crystal	space group	case	method	remark	result
LuSc2WRu4	R-3m	(01-15) surface	r²SCAN	-	surface energy per unit area 2.4 J/m2
Ba4Sr12LaAsS16	P-1	-	r2SCAN+rVV10	-	crystallographic density D_x 3.97 g/cm³; ΔE vs. competing phases 26 meV/atom; atomization energy per atom 5.03 eV/atom
TaFeSn	F-43m	-	r²SCAN	-	crystallographic density D_x 10.89 g/cm³; ΔE vs. competing phases 113 meV/atom; atomization energy per atom 5.24 eV/atom; DOS(E_F) 0.34 per eV per atom
LaGeSe3	R-3	-	HSE06+D3	-	formation enthalpy -1.2 eV/atom
Dy15AsO24	R3	-	HSEsol	4f levels left out	calculated E_g (direct) 4.32 eV; calculated band gap with SOC 4.23 eV
KSc17Se25	Cm	-	r²SCAN	-	rigidity modulus 16 GPa; tensile modulus 40 GPa
KPb4(AsO4)3	P63	-	r2SCAN+rVV10	-	net magnetic moment μ 0.0 μB/atom
orthorhombic LaGaO3	Pnma	(110) surface plane	r²SCAN	perhaps lowered by a distortion	surface energy per unit area 1.4 J/m2